First-principles data

Calculations on hcp Fe [P63/mmc, no. 194] (+1.5% biaxial strain parallel to (0001)) with r²SCAN+rVV10 yield a density of states N(E) averaged over approximately E_F ± 0.2 eV of 1.186 states/eV per atom, a ⟨v_F⟩ of 3.728 10⁵ m/s, a strain-induced change in total energy of 8.951 meV/atom and a ⟨σ_∥⟩ (tension positive) of 9.755 GPa.
With DFT-r2SCAN, we obtain for rhombohedral Li4Ag2ZnGe [R3m, no. 160] (+1.5% [0001] uniaxial strain) a density of states N(E) averaged over approximately E_F ± 0.2 eV of 0.249 states/eV per atom.
With DFT-PBEsol, we obtain for HfTiB4 [P6/mmm] (+3.6% uniaxial strain along [0001], other dimensions held) a density of states N(E) averaged over approximately E_F ± 0.2 eV of 0.118 states/eV per atom, a strain-induced change in total energy of 15.96 meV/atom and a uniaxial stress (+ tensile, − compressive) of 15.38 GPa.
With LDA (VWN), we obtain for γ-TiH [P42/mmc] (+3% biaxial strain in the (001) plane, other dimensions held) a density of states N(E) averaged over approximately E_F ± 0.2 eV of 0.663 states/eV per atom and a ⟨v_F⟩ of 2.288 10⁵ m/s.
With PBE+D3(BJ), we obtain for FePSe3 [R-3] (-1% biaxial strain in the (0001) plane) (remark: doubtful) a density of states N(E) averaged over approximately E_F ± 0.2 eV of 0.471 states/eV per atom, a strain-induced change in total energy of 1.331 meV/atom and a ⟨σ_∥⟩ (tension positive) of -1.483 GPa.
With DFT-r2SCAN, we obtain for CaGe [Cmcm] a density of states N(E) averaged over approximately E_F ± 0.2 eV of 0.357 states/eV per atom and a ⟨v_F⟩ of 4.237 10⁵ m/s.
With GFN1-xTB (tight binding), we obtain for rhombohedral GaB4N3As2 [R3m, no. 160] a density of states N(E) averaged over approximately E_F ± 0.2 eV of 0.018 states/eV per atom.
With DFT-PBE, we obtain for monoclinic PtPdNi2Si4 [Pm, no. 6] (+1% biaxial strain parallel to (001)) a density of states N(E) averaged over approximately E_F ± 0.2 eV of 0.287 states/eV per atom, a strain-induced change in total energy of 1.905 meV/atom and a ⟨σ_∥⟩ (tension positive) of 2.336 GPa.
Calculations on monoclinic TaMoSe4 [Pm, no. 6] (in the unit cell of TaMoS4) with DFT (LDA) yield a density of states N(E) averaged over approximately E_F ± 0.2 eV of 0.541 states/eV per atom.
Calculations on monoclinic ZrTi3Si3Ge [Pm, no. 6] (+1.6% biaxial strain parallel to (001)) with DFT (LDA) yield a density of states N(E) averaged over approximately E_F ± 0.2 eV of 0.304 states/eV per atom.
Calculations on cubic Al3Ni [Pm-3m, no. 221] with DFT (LDA) yield a density of states N(E) averaged over approximately E_F ± 0.2 eV of 0.463 states/eV per atom and a ⟨v_F⟩ of 7.377 10⁵ m/s.
Calculations on BC8 Sn with DFT-PBEsol yield a density of states N(E) averaged over approximately E_F ± 0.2 eV of 0.267 states/eV per atom and a relative energy E_rel (reference: P63/mmc structure) of 43.63 meV/atom.